Calculations on C_O with added H near the a-Al₂O₃/a-InGaZn₄O₇ interface (0.3 Å into the amorphous Al2O3 from interface 1) with HISS (remark: one site in one model; one charge is only metastable; includes a wider rearrangement of the stack; the same calculation in HSE06 missed its lab check) yield a thermodynamic transition level ε(+3/+2) relative to the valence band maximum of amorphous InGaZn₄O₇ of 3.88 eV.
Calculations on an unsupported 12-cation-layer (011) slab cleaved from ferroelectric o-Hf₀.₅Zr₀.₅O₂ (Pca21) (polar axis c, Hf and Zr in alternate planes, bare) with r2SCAN+rVV10 (remark: this method missed its lab check; it may have no barrier to the lower form; only metastable) yield an expansion (+) or contraction (−) of the 7–8 cation layer spacing relative to bulk (numbering starts at the face the polarization points toward) of -0.2 %, an expansion (+) or contraction (−) of the 8–9 cation layer spacing relative to bulk (numbering starts at the face the polarization points toward) of 3.3 %, an expansion (+) or contraction (−) of the 9–10 cation layer spacing relative to bulk (numbering starts at the face the polarization points toward) of -4.4 %, an expansion (+) or contraction (−) of the 10–11 cation layer spacing relative to bulk (numbering starts at the face the polarization points toward) of 10.1 % and an expansion (+) or contraction (−) of the 11–12 cation layer spacing relative to bulk (numbering starts at the face the polarization points toward) of -16.1 %.
With r2SCAN+rVV10//rev-vdW-DF2, we obtain for the reaction Cu(hfac)(vtms)* + H* → Cu(vtms)* + Hhfac* on Al/Cu-terminated η2-CuAl(001) (axes b < c < a) (Hhfac: hexafluoroacetylacetone (enol), hfac: hexafluoroacetylacetonate, vtms: vinyltrimethylsilane, SiC5H12) (remark: this method puts whole depositions too far uphill) a reaction energy with each species adsorbed separately of -0.13 eV.
Calculations on C bound to a monovacancy in Ta (No. 136) (the lowest of the inequivalent Ta sites, C next to 7 Ta, host Ta displaced off the lattice sites, including the vacancy's formation, C taken from CH4 with release of H2) with r2SCAN+rVV10 on rescaled r2SCAN geometries (remark: not checked against measurements) yield a heat of solution without zero-point correction of 3.29 eV and a zero-point-corrected dissolution energy (zero-point term from r²SCAN) of 2.72 eV.
Calculations on interstitial Al in amorphous GeSe (charge +1, mean over cells) with PBEsol on r2SCAN geometries (remark: not checked against measurements; a learned potential made the glass; a lower path may be missing) yield a ΔE‡ for 10 Å migration from the lowest-energy site of 1.53 eV.
With HSE06-D3(BJ)//r2SCAN+rVV10, we obtain for the reaction O-SiH2I* + O → O-SiHI* + OH (hydrogen abstraction by a radical; following O-H* + SiH2I2 → O-SiH2I* + HI; the grafted Si is bonded to one O of the surface) on α-cristobalite SiO₂(101) at a hydroxyl coverage of 4.9 nm⁻² (one OH per silanol Si) (1.63 nm² cell) (remark: not checked against measurements; a structure isn't fully relaxed) a reaction energy ΔE_r before product desorption, referenced to the separated reactants of -1.01 eV and a gaseous product desorption energy of 0.34 eV.
Calculations on a Ge dangling bond (backed by two Si and one Ge) with N in place of the Ge near the interface of SiO2 on relaxed Si0.25Ge0.75(001) (1.4 Å into the Si0.25Ge0.75 from interface 1) with DFT-r2SCAN (remark: one site in one model; not checked against measurements) yield a passivation reaction energy (negative if exothermic) exchanging atoms with N2 molecules and Ge (Fermi level at mid-gap of Si0.25Ge0.75) of -0.57 eV.
With rev-vdW-DF2, we obtain for an ordered monolayer of the phosphonic acid C18H39O3P (R-PO(OH)2 → RPO3H* + ½ H2, R = octadecyl) on bare RuAl(110) surface (3.19 molecules per nm², 2 per cell) (remark: not checked against measurements; r2SCAN+rVV10's magnetism here may be an artefact) an energy change per molecule on reaction of the gas with the uncoated surface (negative if energy is released) of -3.42 eV, a SAM formation energy per area vs the unfunctionalized surface and gas-phase precursor (favorable when negative) of -10.9 eV/nm² and a surface work function prior to functionalisation of 4.95 eV.
With DFT-HSE06, we obtain for a complex of a F-on-O substitution and a Sr-on-Zr substitution in baddeleyite (ZrO₂) (charge 0, spin 1/2, on the O site with 3 Zr at a mean 2.09 Å, about C1 symmetry, nucleus: Zr with 7 O at 1.99 to 2.37 Å, 2.12 Å from the atom with the most spin) (remark: this charge is never the stable one; the isotropic part is numerically unsure by about 3 MHz; the isotropic part lacks core polarization) a ⁹¹Zr isotropic hyperfine coupling constant of 14.3 MHz.
With harmonic transition-state theory on optB88-vdW//rev-vdW-DF2, we obtain for the reaction Ru(cod)(CO)3* → Ru(cyclo[CCH2CH2CHCHCH2CH2CH])(CO)3* + H* on Ru(0001) precovered with 7.5 NH per nm² (1.59 nm² cell, cod: 1,5-cyclooctadiene) (remark: the same calculation in rev-vdW-DF2 missed its lab check on clean surfaces' barriers; the layer has a lower arrangement that the search missed; the barrier may be too high, as the path starts above the reactants' lowest state; the saddle has no imaginary mode on a rigid slab; may be too fast, as any rise to the separated fragments isn't counted) a log10 of the reactive sticking probability at 300 °C, assuming no blocking by the layer of 0.0.
Calculations on the recoil ejection of Cl from the surface of initially bare Cu(111), then modified (added Cl: 18.2 per nm²) (kick along the outward normal to the Cl atom, which has 2 Cl-Cu bonds to the surface and is outermost, 0.66 nm² cell at 0 K) with DFT-r2SCAN yield a mean length of its Cl–Cu bonds with the surface prior to the kick of 2.20 Å, a Bader partial charge on the recoil chlorine atom before it is kicked of -0.50 e and a mean Bader charge on the bonded Cu neighbors before the kick of 0.67 e.
With collision-limit rate theory on ωB97M-V//ωB97X-D3(BJ), we obtain for the gas-phase protolysis Cu(dmap)2 + H2O2 → Cu(dmap)(OOH) + Hdmap (Hdmap: 1-dimethylamino-2-propanol, dmap: 1-dimethylamino-2-propoxide) (remark: this method missed its lab check on rates; no saddle was found, and the real rate may be far lower) a log10 of an upper bound on the fraction of collisions that lead to reaction at 100 °C in the high-pressure limit of -6.9, a log10 of an upper bound on the fraction of collisions that lead to reaction at 200 °C in the high-pressure limit of -5.0, a log10 of an upper bound on the fraction of collisions that lead to reaction at 300 °C in the high-pressure limit of -3.7 and a log10 of an upper bound on the fraction of collisions that lead to reaction at 400 °C in the high-pressure limit of -2.8.
With ωB97X-D3(BJ), we obtain for the first-order saddle point on the gas-phase protolysis pathway from Al(C₂H₅)(NH₂)₂ + NH₃ to Al(NH₂)₃ + C₂H₆ (singlet path) a length of the developing hydrogen–carbon bond of 1.45 Å and a MBO(H···C) for the bond being formed of 0.39.
With DFT-HSE06, we obtain for a complex of a N-on-S substitution and a S-site vacancy in 2H-MoS₂ (No. 194) (2H polytype, at the measured lattice, charge 0, Cs but nearly C3v symmetry) an average distance between the defect N atom and 3 neighboring Mo atoms of 1.928 Å.
With DFT-PBEsol, we obtain for the band of the bend of CH bonded to two C (mixed with the C-C stretch of CH bonded to two C; the 2nd highest in wavenumber of 9 such; one mode per cell) at the reacting site after the step O-H* + SiPh(OMe)3 → O-SiPh(OMe)2* + MeOH on hydroxylated (0001) surface of α-Al₂O₃ at a bridging OH coverage of 15.3 nm⁻² (1.4 nm² cell) (remark: not checked against measurements; the product may have lower forms) an absolute IR intensity A per cell (E-field perpendicular to the surface) of 0.1 km/mol.
Calculations on the •Si≡Si3 defect near the HfSiO₄/Si(001) interface (0.5 Å into the Si from interface 2, the lower (001) face of Si against HfSiO4, total charge 0, reaction: Si-F + H2O → Si-OH + HF) with r2SCAN+rVV10 (remark: one path at one site in one model; an end point may not be fully relaxed; not checked against measurements) yield a forward barrier height of 0.58 eV, a reverse barrier of 0.60 eV and an E_FS − E_IS of -0.02 eV.
With r2SCAN+rVV10, we obtain for the reaction Na-O + NH3 → Na-NH2 + H-O of one molecule with one Na-O bond in a-Na₂Si₂O₅ (at one 2.28 Å bond picked as typical, with the attacked Na bonded to 5 O, and the leaving O to 1 Si and 3 Na at angles of 86°, 99° and 134° to the bond) (remark: not checked against measurements; a learned potential made the glass; other bonds change too; the search is unsure in glasses with a metal; includes a lasting rearrangement of the glass) a ΔE(free molecule + empty glass → pre-reaction complex) of 0.06 eV.
With r2SCAN+rVV10, we obtain for ferroelectric orthorhombic (Pca2_1) Hf₀.₅Zr₀.₅O₂(111) sandwiched between short-circuited Pt(111) electrodes (6 cation planes thick, ordered alloy, fcc Pt strained to fit the film, abrupt single-domain model, polarization counted from cubic fluorite, with 1/2 O removed and 1/2 N added for each outermost cation at its top interface, polarized toward the top interface, at the interface that the polarization points away from) (remark: not checked against measurements; an electrode reconstructed) a surface density of contacts between the film's Zr and the electrode's Pt of 11.0 per nm², a min. contact length (film Zr to electrode Pt) of 3.09 Å and a mean contact distance between the film's zirconium and the electrode's platinum atoms of 3.40 Å.
Calculations on the recoil ejection of AlF from the surface of clean Al(100) surface after addition of 3.1 F/nm² (kick along the outward normal to the group AlF as a whole, which has 3 Al-F bonds to the surface and whose Al lies 1.62 Å below the highest atom, 1.27 nm² cell at 0 K) with RPBE on r2SCAN geometries (remark: the same calculation in r2SCAN missed its lab check on differences between elements' cohesive energies) yield an energy required to fully detach neutral AlF without re-optimisation of either fragment of 4.58 eV.
Calculations on interstitial Re (Reᵢ) diffusion in RhSi (No. 62) (axes b < a < c) with DFT-r2SCAN yield a q_Bader(Re) at the transition state of -0.48 e, a μ(Re) at the transition state of 0 μB, a relaxation volume ΔV_rel at the transition state of 20.6 Å^3, a d_min(Re-Si) at the TS of 2.31 Å and a d_min(Re-Rh) at the TS of 2.50 Å.
Calculations on an O atom (bonded to 2 In and 1 Ga; 2.76 Å from the defect) at an O vacancy with one H 2.9 Å away (charge -1; as H on metal; the missing O was bonded to 2 Ga and 1 Zn; the metals nearest to the vacant site are In at 2.1 Å, In at 2.1 Å, Zn at 2.2 Å, Zn at 3.3 Å and Ga at 3.4 Å) in amorphous oxide with a metal composition of In:Ga:Zn = 2:1:2 with HSE06 on r2SCAN geometries (remark: such values missed their lab check; a learned potential made the glass; it may ionize in a larger cell; metals trap two of the electrons, and in HSE06 such forms are almost never as stable as charge +1; includes a lasting rearrangement of the glass) yield a C_Q(¹⁷O) of 6.24 MHz.
Calculations on Li on Zn's site next to Zn on Ga's site in InGaZnO4 (P2/m) (Ga and Zn ordered in rows, charge -1, spin 1/2, about C1 symmetry, nucleus: Li with 4 O at 1.95 to 1.99 Å, part of the defect, 1.95 Å from the atom with the most spin) with DFT-HSE06 yield a ⁷Li A-tensor eigenvalue with the smallest absolute value of 2.33 MHz, an intermediate-magnitude principal value of the ⁷Li hyperfine tensor of -5.98 MHz and a ⁷Li principal hyperfine coupling constant of largest magnitude of -7.04 MHz.
Calculations on oxygen vacancy near the a-Al₂O₃/a-SiO₂ interface (6.1 Å into the amorphous SiO2 from interface 1, total charge 0, reaction: among the atoms of Si-Si + HF, a step that breaks F-H and forms Si-H and Si-F) with RPBE (remark: one path at one site in one model; a more direct path may be much lower; may include a change elsewhere in the stack; not checked against measurements) yield an E_TS relative to neutral site + HF(g) of 0.41 eV.
With RPBE on r2SCAN geometries, we obtain for Re on Pd's site in Pd2Si (P-62m) (the lowest of the inequivalent sites) (remark: not checked against measurements) a Re impurity formation energy, referenced to bulk Re and bulk Pd of 2.15 eV.
Calculations on P on Si's site next to Ti on Hf's site in HfSiO4 (I41/amd) (charge +1, C2v symmetry, atom: the defect's P, with 4 O as neighbours) with DFT-r2SCAN yield an Einstein frequency along the stiffest axis (all other atoms fixed) of 797 cm-1, an Einstein-oscillator wavenumber ν̃_E for one atom vibrating along its second-stiffest axis in an otherwise rigid lattice of 717 cm-1 and a lowest vibrational wavenumber from the single-atom partial Hessian (all other atoms frozen) of 688 cm-1.
Calculations on HF attack on a GaCl₂(H₂O)-OGa(OH)₂(H₂O) cluster representing Ga₂O₃ with Ga–O bond rupture in aqueous medium (3 further explicit waters, etchant at 1 mol/L, a path on which the metal first binds the new group) with ωB97M-V/C-PCM//B3LYP-D4 (remark: this method missed its lab check; the change with temperature is unreliable; the metal has fewer neighbors than in many solids, so may react far more easily than its film; the metal may hold too few waters; ωB97M-V's barriers on metals are below measured ones; forms with a further bridge, which can be much lower, were left out) yield a common logarithm of the transition-state theory (TST) rate per bond per second in 1 molar etchant at 80 °C of 10.3.
With r2SCAN ΔSCF on r2SCAN+rVV10 geometries, we obtain for a C atom (in C5H13O2Si; bonded to 2 H and 2 C) of reacted Si(nPr)(OMe)3 (split into C5H13O2Si (on W) and CH3O (on W)) on clean W(110) (coverage 0.67 per nm²) (remark: its lab check passed, but had no case like this; other products may be lower; a charge-transfer final state, so the main line may lie higher) a C 1s core-level binding energy relative to E_F (calibrated against one experimental peak) of 284.95 eV.
With r2SCAN with semicore states, we obtain for a Zn atom (bonded to 5 O at 1.94 to 2.33 Å) in amorphous oxide with a metal composition of In:Ga:Zn = 5:1:6 (defect-free, quenched sample 5) (remark: such values missed their lab check; a learned potential made the glass) a ⁶⁷Zn C_Q of -22.9 MHz.
With r2SCAN+rVV10, we obtain for the etch step (*C)3Si• + PF5(g) → (*C)3SiF + PF4(g) (the dangling bond taking F from PF5) on 4H-SiC(0001) with a monolayer of H (one on each outermost Si atom) (0.98 nm² cell) (remark: on the hexagonally stacked one of this polytype's two terraces) a highest occupied energy level of the slab relative to vacuum after the reaction step and removal of any gaseous product of -6.31 eV, a position of the slab's lowest empty electronic level after the step and loss of any gaseous product (vacuum level set to zero) of -3.49 eV and a shift in the out-of-plane dipole per cell relative to the pre-step surface (positive toward vacuum, after reaction and loss of any volatile product) of -0.10 e Å.
With DD-PBE0 on HSE06 geometries, we obtain for an Os-on-In substitution in bixbyite In₂O₃ (charge +3, spin 1, on the In site with 6 O at a mean 2.19 Å, about C2 symmetry, nucleus: In with 6 O at 2.08 to 2.43 Å, 3.43 Å from the atom with the most spin, mean of 2 alike) (remark: the isotropic part lacks core polarization) an isotropic hyperfine coupling constant a_iso for ¹¹⁵In of 27.8 MHz and an axial hyperfine parameter b for indium-115 (with A∥ = a + 2b) of 1.54 MHz.
With PBE0-D3(BJ)/SMD//B3LYP-D4, we obtain for the aqueous cleavage of the Si-O bond of Si(OH)3-OB(OH)3⁻ (a cluster model of borosilicate glass) by two HF (3 further explicit waters, etchant at 1 mol/L, its parts already together, an alternative to the lowest path found, associative path) (remark: this method missed its lab check) a Gibbs energy of activation at 25 °C taken as the largest increase from the reactants or any preceding minimum of 69.8 kJ/mol.
Calculations on the post-reaction complex of the gas-phase protolysis Ni(CH₂CHCH₂)₂ + CH₃CH₂OH → Ni(CH₂CHCH₂)(CH₃CH₂O) + CH₃CHCH₂ (singlet) with ωB97X-D3(BJ) yield a r_H–C (bond formed during the reaction) of 1.10 Å and a Mayer bond index of the H-C bond that the reaction creates of 0.95.